w-Al₀.₈₆Sc₀.₁₄N(0001) parallel-plate capacitor (WSi₂(110) plates, shorted, V = 0), 8 cation planes thick, ordered alloy with zigzag chains of the rarer cation, tetragonal WSi2 strained to fit the film, abrupt single-domain model, at the interface that the polarization points toward by r2SCAN+rVV10 (remark: not checked against measurements; the electrode is strained by up to 7.7%; an electrode reconstructed) => N_contacts/A for Sc(film)–Si(electrode) 3.3 per nm², d_min(Sc_film–Si_electrode) 2.78 Å, average length of interfacial contacts between Sc atoms of the film and Si atoms of the electrode 2.82 Å, N_contacts/A for Sc(film)–W(electrode) 3.3 per nm², d_min(Sc_film–W_electrode) 3.38 Å, average length of interfacial contacts between Sc atoms of the film and W atoms of the electrode 3.55 Å